DFT results

Formula & Symmetry & Case & Theory & Remark & B$_0$ [GPa] & experimental value \\
\hline
Rb$_2$InBiBr$_5$Cl & P1, No. 1 & - & PBEsol & - & 15 & - \\
YAuOS & Cmme, No. 67 & - & PBEsol & - & 97 & - \\
Ru2CuAl9 & P-3m1 & - & PBEsol & - & 138 & - \\
LiCuAl2Te4 & I-4 & - & PET-MAD-S 1.6 (machine-learned potential) & - & 40 & - \\
BaAs2 & P21/m & - & PET-OMat-S (machine-learned potential) & - & 36 & - \\
KLi$_2$P & R3m, No. 160 & - & PBEsol & - & 24 & - \\
Sr$_2$ZnAl$_3$ & Cm, No. 8 & - & PET-OMat-S (machine-learned potential) & - & 39 & - \\
CsKPdH2 & I4mm & - & PBEsol & - & 15 & - \\
Ti$_2$W$_3$CN$_4$ & P3m1, No. 156 & - & PET-OMat-S (machine-learned potential) & - & 317 & - \\
BaSrMgSb2 & Cmc21 & - & PBEsol & - & 32 & - \\
Ir2ZnAl & P4/mmm & - & SevenNet-0 (machine-learned potential) & - & 239 & - \\
ScTi & P-6m2 & 1 + 1 superlattice & PBEsol & - & 82 & - \\
SrPtTeO$_6$ & P312, No. 149 & - & PBEsol & - & 104 & - \\
Au$_2$CdSiSeS$_2$Te & Cm, No. 8 & - & PBEsol & doubtful: it relaxed to a cell whose proportions differ from the given one's by over 8% & 43 & - \\
NiCuIn & F$\bar{4}$3m, No. 216 & - & PET-OMat-S (machine-learned potential) & - & 94 & - \\
Ca$_2$CdTe$_3$ & P$\bar{3}$m1, No. 164 & - & LDA & - & 50 & - \\
GaAl3As3Sb & P3m1 & - & PBEsol & - & 65 & - \\
HfV$_2$Al$_4$ & I4/mmm, No. 139 & - & PBEsol & - & 139 & - \\
Na8SeO3 & Pm-3m & - & LDA & - & 45 & - \\
ZrCuAg & I4mm & - & PBEsol & - & 135 & - \\
wurtzite aluminum nitride & P6$_3$mc, No. 186 & - & PBEsol & - & 202 & bulk modulus 200 GPa \\
KY2FeO6 & R-3 & - & r2SCAN & - & 72 & - \\
ZnIn$_3$AsTe$_4$ & P1, No. 1 & - & PET-OMat-S+D3(BJ) (machine-learned potential) & - & 32 & - \\
YZnP & P$\bar{6}$m2, No. 187 & - & SevenNet-0 (machine-learned potential) & - & 74 & - \\
ZrWN & Imma, No. 74 & - & PBEsol & - & 254 & - \\
Cu$_2$CdGeS$_2$Te$_2$ & Fmm2, No. 42 & - & PBEsol & - & 63 & - \\
Co$_4$AlIn$_2$Ge & Pmmm, No. 47 & - & PBEsol & - & 163 & - \\
cubic perovskite BaNbO$_3$ & - & pressurized to 10 GPa & r2SCAN & - & 229 & - \\
Cu2B2STeSe2 & C2 & - & PBEsol & - & 100 & - \\
ScGa2AlSb4 & C2/m & - & MACE-MPA-0 (machine-learned potential) & - & 45 & - \\
YCa$_2$SbO$_6$ & R3, No. 146 & - & PBEsol & - & 139 & - \\
LiCaScF6 & P3 & - & HSE06 & - & 89 & - \\